Calculations on SiH₂I₂* → SiH₂I* + I* on Cl-precovered, Si-terminated CoSi₂(111) (9.0 Cl/nm²) (supercell area of 1.12 nm²) with optB88-vdW//rev-vdW-DF2 (remark: the same calculation in rev-vdW-DF2 missed its lab check on clean surfaces' barriers; the surface itself rearranges; may include a further rebuilding of the surface; only an estimate, as no saddle converged) yield an activation barrier from the adsorbed reactant of 2.70 eV, an energy of the transition state relative to the gas-phase reactant of 2.17 eV and an energy of the transition state less that on the clean surface, both relative to the gas of 2.34 eV.

Calculations on the reaction B-O + HCl → B-Cl + H-O of one molecule with one B-O bond in borosilicate glass with an atomic ratio B:Si = 4:15 (modeled as Si₃₀B₈O₇₂) (one low-TS site: 1.37 Å B–O bond, target B with 3 O nearest neighbours, departing O with 1 B and 1 Si nearest neighbours at an angle of 130° to the bond, at the saddle point) with r2SCAN+rVV10 (remark: the glass is a bond-switching model; the attacked bond doesn't fully break) yield a Bader charge of the attacked B of 2.38 e, a Bader charge of the leaving O of -1.56 e, a Bader charge of the molecule's Cl of -0.65 e and a Bader charge of the transferred H of 0.63 e.